1. intact Si-O bond near the HfSiO$_{4}$/Si interface on the (001) face, 0.1 Å into the Si from interface 1, the upper (001) face of Si against HfSiO4, total charge 0, reaction: Si-O + HF → Si-F + H-O: HISS (remark: one path at one site in one model; an end point may not be fully relaxed; more than one step, with one saddle converged; not checked against measurements) E$_{TS}$ relative to neutral site + HF(g) 1.49 eV
2. O vacancy near the nitrided SiO$_{2}$/4H-SiC interface (polar faces), 2.3 Å into the amorphous SiO2 from interface 1, the Si face, (0001), of 4H-SiC against nitrided SiO2, total charge 0, reaction: among the atoms of Si-Si + HF, a step that breaks Si-Si and F-H and forms Si-H, Si-H and Si-F: RPBE (remark: one path at one site in one model; a more direct path may be much lower; not checked against measurements) E$_{TS}$ relative to neutral site + HF(g) 2.43 eV
3. intact Si-O bond near the HfO$_{2}$/Si interface on the (001) face, 0.4 Å into the Si from interface 1, the upper (001) face of Si against HfO2, total charge 0, reaction: among the atoms of Si-O + HF, a step that breaks Si-O, Hf-O, O-Hf, O-H, Hf-F, Hf-O, O-Hf, Hf-O and Hf-F and forms Si-F, O-H, O-Hf, O-Hf, Hf-O, Hf-O and O-Hf: r2SCAN+rVV10 (remark: one path at one site in one model; a more direct path may be much lower; may include a change elsewhere in the stack; not checked against measurements) E$_{TS}$ relative to neutral site + HF(g) 1.49 eV